DFT results

## Ni5CoS8 [F-43m, no. 216], +1.6% [110] uniaxial strain
PET-MAD-S 1.6 (machine-learned potential) results
volume: 14.7 Å³ per atom

## VKCs2I6 [Fm-3m, no. 225]
r2SCAN meta-GGA results
magnetic moment: 0.20 μB per atom

## Ir7Ti5 [P-3m1, no. 164]
PBEsol+DMFT results
largest lasting moment of a d shell in the paramagnet: 0.289 μB
largest instantaneous moment of a d shell: 1.639 μB
mass enhancement of the quasiparticles: 1.176

## KTlCa2Br6 [R3]
r2SCAN meta-GGA results
formation energy: -2.09 eV per atom